We ran r²SCAN on CsK$_{2}$ in No. 194 (r²SCAN geometry) and found that its ballistic conductance per unit area across the (0001) plane is 0.203 ×10¹⁵ S/m², its ballistic conductance per unit area across the (10-10) plane is 0.195 ×10¹⁵ S/m², its ballistic conductance per unit area across the (11-20) plane is 0.194 ×10¹⁵ S/m² and its ballistic conductance per unit area across the (10-11) plane is 0.205 ×10¹⁵ S/m².
When BiAlO$_{3}$ perovskite (sp. gr. R3c, zero applied stress, pseudo-cubic basis with c ≥ b ≥ a) is calculated with PBEsol (remark: the same calculation in PBEsol on the r2SCAN+rVV10 structure missed its lab check), the clamped-ion permittivity ε$_{∞}$,a is 6.22, the ε^∞_bb is 6.23 and the optical dielectric constant along the c axis is 6.23.
We ran HISS on N on O's site in amorphous In-Ga-Zn oxide (In:Ga:Zn = 1:3:2) (at an O site originally bonded to Ga at 1.86 Å, Ga at 1.87 Å, Ga at 2.19 Å, In at 2.30 Å, Fermi level at the conduction band minimum, against ½N2 and ½O2) (remark: a learned potential made the glass; not checked against measurements, and a related check on crystals missed; a single hole may be bound too weakly; one site in one model) and found that its E$_{f}$ (q = 0) is 5.08 eV.
When the gas-phase dissociative ionization e⁻ + Al(tBu) → Al + tBu⁺ + 2 e⁻ is calculated with PBE0-D3(BJ)//ωB97X-D3(BJ) (remark: not checked against measurements), the thermodynamic energy threshold E$_{thr}$ at 0 K is 9.04 eV.
We ran r²SCAN-D4//PBE0-D3(BJ) on the gas-phase reaction Zn(OiPr)2 + HF → ZnF(OiPr) + iPrOH (remark: not checked against measurements) and found that its ΔH(298 K) of reaction is -28.8 kJ mol⁻¹.
We ran rev-vdW-DF2 on the reaction NH* + O* → OH* + N* on Si-terminated MnP-type RhSi(011) (axes b < a < c) (remark: not checked against measurements) and found that its Δ$_{r}$E for separately adsorbed species is -0.48 eV.
When the reaction N-H* + MoCp2H2 → N-MoH2(C5H5)* + CpH (MoCp2H2 = bis(cyclopentadienyl)dihydridomolybdenum) on AlN(0001) with θ(NH$_{2}$) = 0.75 and θ(NH$_{3}$) = 0.25 per top-layer Al atom (1.00 nm² supercell) is calculated with r²SCAN+rVV10 (remark: this method missed its lab check on barriers; the polar slab has an unscreened field), the activation barrier from the adsorbed state is 3.25 eV and the E$_{TS}$ − E(separated reactants) is 2.55 eV.
We ran r²SCAN+rVV10 on a short-circuited TiN(111)/AlN(0001)/TiN(111) capacitor with a wurtzite film and N-terminated electrodes (t$_{FE}$ = 8 cation layers, B1-TiN strained to the FE lattice, abrupt monodomain model, layer 1 at the interface P points away from) (remark: not checked against measurements; an electrode reconstructed) and found that its polar cation–anion offset (out of plane, cation plane no. 7) is 0.59 Å and its polar cation–anion offset (out of plane, cation plane no. 8) is 0.59 Å.
We ran ωB97M-V//ωB97X-D3(BJ) on the gas-phase dissociative electron attachment e⁻ + BMe2(iPr) → BMe(iPr)⁻ + CH3 (remark: not checked against measurements) and found that its thermodynamic energy threshold E$_{thr}$ at 0 K is 4.33 eV.
When Li incorporated on the Mg sublattice in magnesium oxide in No. 225 (ground-state configuration in each charge state) is calculated with HSE06 (remark: not checked against measurements), the acceptor ionization energy (−1/0) is 0.38 eV, the pressure coefficient of the energy separation from the VBM up to the (0/-1) level is 0 meV/GPa and the shift per unit pressure of the (0/-1) trap depth measured from the conduction band edge, E$_{C}$ − E$_{T}$ is 65 meV/GPa. Measurements on MgO (Fm-3m) find a defect level above the valence band of 0.69 eV (single crystal, for Li, acceptor, Li on Mg site, thermal activation energy, thermally stimulated depolarisation).
We ran ωB97M-V//ωB97X-D3(BJ) on electron-impact ion-pair formation from gas-phase In(O$_{2}$CH)$_{2}$ yielding In(O$_{2}$CH)⁺ and O$_{2}$CH⁻ (remark: not checked against measurements) and found that its thermodynamic energy threshold E$_{thr}$ at 0 K is 7.83 eV.
We ran r²SCAN + T-matrix and Boltzmann transport on interstitial B in 3C-SiC in F-43m (charge +1, no free-carrier scattering) (remark: this method missed its lab check on dopants that give free carriers; the defect's scattering is probably a little low; may not be converged in the phonon mesh) and found that its lattice thermal conductivity at 300 K for a defect concentration of 1 × 10¹⁷ cm⁻³ is 504 W/m-K, its phononic thermal conductivity at 300 K with 1 × 10¹⁸ defects per cubic centimeter is 498 W/m-K, its κ$_{ph}$ (T = 300 K, n$_{def}$ = 1 × 10¹⁹ cm⁻³) is 451 W/m-K, its 300 K lattice thermal conductivity at a defect density of 1E20 cm-3 is 303 W/m-K and its lattice thermal conductivity at 300 K for a defect concentration of 1 × 10²¹ cm⁻³ is 158 W/m-K.
We ran transition-state theory on rev-vdW-DF2//r²SCAN+rVV10 on the reaction O-H* + Ru(EtCp)2 → O-Ru(EtCp)* + EtCpH (Ru(EtCp)2 = bis(ethylcyclopentadienyl)ruthenium) at a full inhibitor layer of (dimethylamino)trimethylsilane (bound by SiMe3(NMe2) + H* → SiC3H9* + C2H7N; 3.4 per nm²) on amorphous InGaZnO$_{4}$ film surface with an areal OH density of 6.9/nm² (1.16 nm² surface unit cell, gas-phase pressure of 10 Pa) (remark: not checked against measurements; from a constrained structure, not a true saddle; one patch of a glass that a learned potential made; the slab has a lower form; with estimated vibrations) and found that its log10 of the reaction probability per impingement at T = 250 °C is -49.8.
When boron atom occupying an interstitial hole at the Σ3 (111)[1-10] symmetric tilt CSL boundary in CsCl-structure RhAl (best interstitial site found, one segregated atom per 0.61 nm² of boundary plane) is calculated with r²SCAN (remark: not checked against measurements), the segregation energy relative to an interstitial site in bulk RhAl (negative = favourable) is -3.38 eV.
When MoO2Cl2 adsorbed on Mo(110) precovered with 3.6 CH3 per nm² (1.12 nm² cell) is calculated with rev-vdW-DF2 (remark: this method missed its lab check on clean surfaces; it may split as it lands), the coverage-induced change in adsorption energy from the clean surface (positive if weaker) is 0.55 eV.
When gaseous GeCl3(SMe) (name: trichloro(methanethiolato)germane) is calculated with ωB97M-V//ωB97X-D3(BJ), the weight of S-centered 3p orbitals in the vertical-ionization hole orbital is 86 %, the weight of Cl-centered 3p orbitals in the vertical-ionization hole orbital is 5 %, the weight of H-centered 1s orbitals in the vertical-ionization hole orbital is 5 % and the root-mean-square radius of the orbital emptied on vertical ionisation is 1.6 Å.